Calculated properties

- zinc carbodiimide (ZnCN2) in R-3m: r²SCAN+rVV10 formation energy per atom -0.14 eV per atom
- yttrium thorium nitride (YThN2) in R-3m: the Boltzmann equation for a metal (on r²SCAN's electron-phonon coupling, with PBEsol's spin-orbit correction) electron mean free path λ at room temperature (r2SCAN, with any SOC correction) 5.5 nm, phonon contribution to the electrical resistivity at room temperature 29.48 μΩ·cm, line resistivity at 8 nm linewidth and 300 K (square cross-section, r2SCAN with any spin-orbit coupling correction) 38.5 μΩ·cm, Drude relaxation time at room temperature (r2SCAN, with any spin-orbit correction) 6.4 fs, maximum-to-minimum directional resistivity ratio from r2SCAN with any spin-orbit coupling correction 1.43, minimum over directions of the phonon-limited resistivity ρ at room temperature (r2SCAN, with SOC correction if any) 23.61 μΩ·cm
- intermetallic Ti3In2 in P4/m: DFT-r2SCAN shear modulus 50 GPa, Young modulus 129 GPa
- MgGeO3 in Pbca: DFT-HSE06 formation energy per atom -2.21 eV per atom [experiment: MgGeO3 (phase not stated): formation enthalpy = -2.5046 eV/atom (298 K)]
- USi3 in Pm-3m, (211) surface: DFT-r2SCAN surface formation energy 1.47 J m⁻²
- tantalum niobium oxide (TaNbO4) in C2/m: DFT-HSE06 static dielectric constant ε0 13.5
- CsZnBr3 in Pnma: HSE06, on the structure from r²SCAN+rVV10, of the electrons alone, at long wavelengths HSE06 birefringence 0.063, n (HSE06) 1.752
- Sc4P3S in Cmmm: anisotropic Eliashberg theory in r²SCAN superconducting transition temperature from anisotropic Eliashberg theory in r2SCAN, including any correction for spin-orbit coupling 0.0 K
- calcium niobium oxide (CaNbO3) in Pnma, (001) slab: DFT-PBEsol surface formation energy 1.35 J m⁻²
- R-phase bismuth iron oxide: derived from displacements and Berry phases for the dielectric response (r²SCAN+U) mean polar phonon frequency 139 cm-1
- Cr3N2 in R-3c, (01-15) surface: DFT-r2SCAN surface formation energy 1.82 J m⁻²
- wurtzite GaBi in P63mc: HSE06+D3 mass per unit volume 7.61 g cm⁻³, formation energy ΔEcp relative to the most competing phases 47 meV atom⁻¹